First-principles data

At the r2SCAN ΔSCF level, F on O's site in rutile GeO2 [P42/mnm] (charge +1, atom: O with 3 Ge at 1.86 to 1.95 Å and 1 F at 2.40 Å, 2.4 Å from the defect) (remark: such values missed their lab check) shows an O 1s core-electron binding energy shift (ΔCEBE) relative to the pristine lattice of 0.70 eV, an initial-state contribution to the O 1s core-level shift relative to the perfect crystal of 0.70 eV and a screening contribution to the O 1s binding-energy shift with respect to the pristine crystal of 0.00 eV. At the r2SCAN ΔSCF level, an O atom (neighbours Zn at 1.95 Å (which has 5 O), Zn at 1.98 Å (4 O), Zn at 2.07 Å (5 O), In at 2.24 Å (6 O)) in amorphous InZnO_x (In/Zn = 1/1) (defect-free quenched configuration #2) (remark: not checked against measurements; a learned potential made the glass) shows an O 1s chemical shift in binding energy, referenced to the average of all O sites in the defect-free film of -0.31 eV. According to r2SCAN ΔSCF, an O atom (bonded to 1 Al at 1.90 Å, 1 Ti at 1.92 Å and 1 Hf at 2.09 Å; bonded to the added Al; 1.5 Å into the amorphous HfO2 from the electrode's outer plane) at Al on N's site (0.7 Å outside the electrode's outer plane) in a stack of metal-insulator-metal stack (amorphous HfO₂, TiN(001) electrodes, O excess of 5.2 atoms/nm²) (remark: atoms' shifts narrowly missed their lab check; one small model of the interface; the stack has a lower, rebuilt form; includes a wider rearrangement of the stack; atoms move off their sites; the shift's zero is unsure by a few tenths of an eV) has a shift in the oxygen 1s core-electron binding energy from its mean between 3 and 5.5 Å from the metal in defect-free amorphous HfO₂ of 0.18 eV. According to HSE06 ΔSCF on r2SCAN+rVV10 geometries, an O atom (in Cl3GeH2HfO3; bonded to Ge and Hf) of the adsorbed product of the step Ge-O-H* + HfCl4 → Ge-O-HfCl3* + HCl (earlier: GeCl4 binds at O-H and loses Cl as HCl, then H2O replaces the grafted group's Cl with OH, releasing HCl (three times)) on hydroxylated α-cristobalite SiO₂(101) (single silanols, 4.9 OH/nm²) (adsorbed at a surface density of 0.61 × 10¹⁴ per cm²) (remark: not checked against measurements; the product may have lower forms) has a ΔBE(O 1s) vs. gas-phase H₂O (reference O bonded to 2 H) of -2.92 eV.